Computed values

According to DFT (PBEsol), Al2AsSb (P3m1) has a lowest optical phonon at the zone centre (negative if imaginary) of 33.67 cm⁻¹.
According to r2SCAN meta-GGA, Li2 Nb1 O6 Ta1 (Amm2) has a computed smallest direct gap of 3.952 eV.
At the PET-OMat-S (machine-learned potential) level, Mo1 O12 Te3 (R-3) (+0.5% biaxial strain in the (0001) plane) shows a volume of 13 Å³/atom.
At the PBE+D3(BJ) level, Hf1 S3 Se5 Sn3 (Pm) (-2.25% biaxial strain in the (001) plane) shows an energy relative to the unstrained cell of 10.36 meV/atom and a mean in-plane stress, positive in tension of -3.031 GPa.